Task: estimate the HSE06 ΔSCF on r2SCAN+rVV10 geometries result for a surface Al atom (bonded to 5 O, and to O of the adsorbate; 0.9 Å below the adsorbate-free surface's top heavy atom) beside the adsorbed product of the step OH* + MeSO3H → O3SMe* + H2O on hydroxylated α-Al2O3(0001), with 15.3 bridging OH per nm² (coverage 0.73 per nm²) (remark: its lab check passed, but had no case like this; its calibration, in a metal, may not carry over; the product may have lower forms).
Answer: Al 2p3/2 BE (vs. E_vac of the adsorbate-free surface, one-point calibration to experiment) 77.72 eV

Q: What does RPBE ΔSCF on r2SCAN+rVV10 geometries give for an Al atom (bonded to 2 C and Cl, and to Ni of the surface) of intact adsorbed AlMe2Cl on pristine NiAl (110) facet (coverage 1.08 per nm²) (remark: its lab check passed, but had no case like this; its calibration, in a metal, may not carry over)?
A: The Al 2p3/2 core-electron binding energy (CEBE) from E_F on a scale anchored to one measured line is 72.54 eV.

Task: estimate the r2SCAN ΔSCF on r2SCAN+rVV10 geometries result for a surface Al atom (bonded to 6 Ru and 4 Al, and to Zr of the adsorbate; level with the adsorbate-free surface's top heavy atom) beside intact adsorbed Zr(NMe2)4 on pristine RuAl (110) facet (coverage 1.00 per nm²) (remark: its lab check passed, but had no case like this; its calibration, in a metal, may not carry over).
Answer: Al 2p3/2 core-electron binding energy (CEBE) from E_F on a scale anchored to one measured line 71.80 eV